Computed values

Within PBEsol, CoAuSn6 (R-3, no. 148) is found to have a minimum optical phonon frequency ω_min at the Γ point (imaginary modes negative) of 30.88 cm-1.
Within PET-MAD-S 1.6+D3(BJ) (machine-learned potential), AlSCl (R3m, no. 160) is found to have a Hill shear modulus of 15.89 GPa, a Young's modulus E in the Hill approximation of 40.23 GPa, a C11 of 93.03 GPa, a C12 of 27.18 GPa, a C13 of 6.75 GPa and a C33 of 32.41 GPa.
Within PBEsol+SOC, MnBO3 (R-3c, no. 167) is found to have a density of electronic states g(E) within roughly 0.2 eV on either side of the Fermi level of 0.258 states/eV per atom, a highest spin moment of any atom of 3.727 Bohr magnetons and a largest magnitude of the atomic orbital moment μL of 0.015 Bohr magnetons.
Fe13Ni (Amm2, no. 38) (ε_biax = -1.5% in the (100) plane) was studied in r²SCAN (remark: doubtful: it relaxed to a cell whose proportions differ from the given one's by over 8%), where its density of electronic states g(E) within roughly 0.4 eV on either side of the Fermi level equals 0.731 states/eV per atom, its spin polarization P close to the Fermi level equals -64.42 %, its highest spin moment of any atom equals 2.894 Bohr magnetons, its strain energy equals 6.788 meV/atom and its average in-plane stress (tensile positive) equals -6.069 GPa.
Within PBEsol, Cs2NaCoC6N6 (Fm-3m, no. 225) (remark: without LO-TO splitting) is found to have a maximum zone-center phonon frequency (no LO-TO splitting) of 2207 cm-1.
ZnSiO3 (Ibam) (+1% uniaxial strain along [001]) was studied in r²SCAN, where its calculated minimum direct band gap equals 4.157 eV.
Hf5Ni3 (P4/mmm) was studied in PBEsol, where its ΔHf equals -0.34 eV atom⁻¹.
Within vdW-DF2, alpha-molybdenum ditelluride (applied [1-100]–[0001] shear of +6.75%) is found to have a strain energy of 1.957 meV/atom and a shear stress component of 0.232 GPa.